Calculated properties

## HfO4Zr (Pc), lanthanum-tantalum pair (La_Zr–Ta_Hf), polar orthorhombic phase, Hf and Zr in alternate (001) planes, charge +1, spin 1/2, about C1 symmetry, nucleus: O with 2 Zr at 2.03 to 2.18 Å and 1 Hf at 2.13 Å, 4.56 Å from the atom with the most spin
r²SCAN on HSE06 geometries results
remark: a lower, rearranged state exists; in a test radical the isotropic part was over 25% off the all-electron value
isotropic ¹⁷O hyperfine coupling a: -3.88 MHz
axial ¹⁷O hyperfine coupling b (A∥ = a + 2b): -4.29 MHz